Computed values

| formula | symmetry | method | result |
|---|---|---|---|
| LiHS | Ama2 | PBE0 | lowest optical phonon at the zone centre (negative if imaginary) 133.7 cm⁻¹ |
| Sc2In2YN5 | C2/m | r2SCAN | lowest optical phonon at the zone centre (negative if imaginary) 116.9 cm⁻¹; mean lattice thermal conductivity at 300 K 8.200 W/(m K); mean lattice thermal conductivity at 300 K with a single isotope of each element 8.204 W/(m K) |
| Ca₂SrTi₂O₇ | I4/mmm | MACE-MPA-0 (machine-learned potential) | lowest optical phonon at the zone centre (negative if imaginary) 12.83 cm⁻¹ |
| ordered PbCdSe₁.₅Te₀.₅ | Pm | SevenNet-l3i5 (machine-learned potential) | lowest optical phonon at the zone centre (negative if imaginary) 17.57 cm⁻¹ |